Computed values

Compound & Space group & Case & Theory & Remark & Result \\
\hline
MgO & Fm-3m & in shear on (001) along [110], other stresses relaxed & r²SCAN & - & volume change (at 1.4% shear strain) 0.0 %; volume change (at 3.5% shear strain) 0.0 %; volume change (at 7% shear strain) 0.0 %; volume change (at 10.5% shear strain) 0.1 %; volume change (at 14% shear strain) 0.3 %; volume change (at 17.5% shear strain) 0.6 % \\
Si & Fd$\bar{3}$m, cubic & under [211] uniaxial tensile stress & r²SCAN & - & volume change (at 15% tensile strain) 9.8 %; volume change (at 17.5% tensile strain) 11.6 %; volume change (at 20% tensile strain) 13.3 %; volume change (at 22.5% tensile strain) 14.9 %; volume change (at 25% tensile strain) 16.3 % \\
AlNi & Pm$\bar{3}$m, cubic & biaxial tension, ε$_{xx}$ = ε$_{yy}$, σ$_{zz}$ = 0, z ⊥ (110) & r²SCAN & - & volume change (at 12% biaxial strain) 14.3 %; volume change (at 13% biaxial strain) 15.0 %; volume change (at 14% biaxial strain) 15.4 % \\
TaN & P$\bar{6}$m2, hexagonal & WC prototype, tensile loading in the [0001] direction at fixed hydrostatic pressure P = 8 GPa, other stresses relaxed, stress and strain referenced to equilibrium at P & r²SCAN & past the first instability in r2SCAN & volume change (at 17.5% tensile strain) 12.9 %; volume change (at 20% tensile strain) 15.0 %; volume change (at 22.5% tensile strain) 17.2 %; volume change (at 25% tensile strain) 19.5 %; volume change (at 27.5% tensile strain) 21.8 %; volume change (at 30% tensile strain) 24.1 % \\
W & Im$\bar{3}$m, cubic & shear plane (112), shear direction [$\bar{1}$$\bar{1}$1], remaining stresses zero & r²SCAN & - & volume change (at 1.4% shear strain) 0.0 %; volume change (at 3.5% shear strain) 0.0 %; volume change (at 7% shear strain) 0.2 %; volume change (at 10.5% shear strain) 0.4 %; volume change (at 14% shear strain) 0.7 %; volume change (at 17.5% shear strain) 1.1 % \\
InP & F-43m & ordered alloy with C on 1 of 8 In sites, neutral In7CP8 cell of symmetry F-43m, in shear on (111) along [11-2], other stresses relaxed & r²SCAN & - & volume change (at 21% shear strain) -2.2 %; volume change (at 22.8% shear strain) -2.8 %; volume change (at 24.5% shear strain) -5.3 % \\
Si$_{3}$N$_{4}$ & P6$_{3}$/m, hexagonal & isostructural with β-Si$_{3}$N$_{4}$, shear plane (01$\bar{1}$0), shear direction [2$\bar{1}$$\bar{1}$0], remaining stresses relaxed & r²SCAN & past the peak, where the crystal may have given way & volume change (at 20.6% shear strain) -2.3 % \\
Ir & Fm$\bar{3}$m, cubic & shear plane (001), shear direction [110], remaining stresses zero & r²SCAN & - & volume change (at 1.4% shear strain) 0.0 %; volume change (at 3.5% shear strain) 0.1 %; volume change (at 7% shear strain) 0.5 % \\